TaNb$_{2}$Al$_{9}$ (space group Immm) was studied in r2SCAN, where its average volume per atom equals 15.7 Å3/atom.
a B2 iron monoaluminide(110) slab (8.1 Å thick film) was studied in PBE, where its mean nearest-neighbour (NN) spacing equals 2.513 angstrom, its slab thickness between the outermost nuclei equals 6.630 angstrom and its separation of the closest pair of atoms equals 2.505 angstrom.
a Fe$_{2}$Ni(110) slab (space group Cmme) (5.8 Å thick film) was studied in LDA, where its electronic DOS in a window of about ±0.2 eV centered on the Fermi energy equals 1.367 states/eV per atom, its spin polarisation of the electronic states near the Fermi level equals -32.47 % and its maximum site-projected spin moment equals 2.724 μB.
Mn$_{Mo}$ in TaMo (space group Cmmm) (25% Mn doping) was studied in r2SCAN, where its electronic DOS in a window of about ±0.4 eV centered on the Fermi energy equals 0.639 states/eV per atom.
Within PBE+D3(BJ), Sb$_{8}$S$_{6}$TeSe$_{5}$ (space group Pm) is found to have a m$_{h}$* (harmonic average over directions) of 0.570 m0 and a formation energy referenced to the P21/m phases of Sb$_{4}$S$_{3}$Se$_{3}$ and Sb$_{4}$S$_{3}$Te$_{3}$ of 1.644 meV per atom.
Within revTPSS, AuAgHg$_{2}$ (space group Pmm2) (-1.5% biaxial strain in the (001) plane, indexed on the ordered cell) is found to have an electronic DOS in a window of about ±0.4 eV centered on the Fermi energy of 0.297 states/eV per atom.
Within PBEsol+D3(BJ), v$_{Ga}^{0}$ (next to 1 Ga and 3 S) in ordered GaSe$_{0.5}$S$_{0.5}$ (space group P$\bar{6}$m2) (32-atom host supercell) (remark: doubtful) is found to have a net magnetic moment of the simulation cell (spin only) of 0.125 μB and a maximum site-projected spin moment of 0.019 μB.
a Ni$_{3}$Sn$_{2}$Sb$_{2}$(110) slab (space group C2/m) (11.3 Å thick film) was studied in vdW-DF-cx, where its vacuum work function equals 4.27 eV.
Within PBE+D3(BJ), a 2D sheet of Pt$_{3}$Te$_{2}$ (space group I4/mmm) (N = 4 layers) (remark: doubtful) is found to have an electronic DOS in a window of about ±0.2 eV centered on the Fermi energy of 0.437 states/eV per atom.
A 2D sheet of PbSnO$_{2}$ (space group P4mm) (1 monolayer) was studied in rev-vdW-DF2 (remark: doubtful), where its electron affinity χ equals 3.40 eV.
Within PBEsol, the (11-20) surface of Ti2N (space group R-3m) (4.5 Å film) is found to have an electronic DOS in a window of about ±0.2 eV centered on the Fermi energy of 1.072 states/eV per atom.
In2PAs (space group P3m1) was studied in HSE06@PBE, where its theoretical max. energy gap near E$_{F}$ equals 0.876 eV and its theoretical energy gap between occupied and unoccupied states equals 0.876 eV.